Simulation summary

Task: estimate the DFT (PBE) result for Pt₃PdSi₄ (No. 11) (remark: doubtful: it includes the strain energy of another functional's geometry).
Answer: formation enthalpy -0.61 eV atom⁻¹

Experimentally, Sc2O3 (Ia-3) has a formation enthalpy of -1906.7 kJ/mol (298 K).
Q: What does DFT (PBEsol) give for scandia (No. 12)?
A: The formation enthalpy is -3.56 eV atom⁻¹.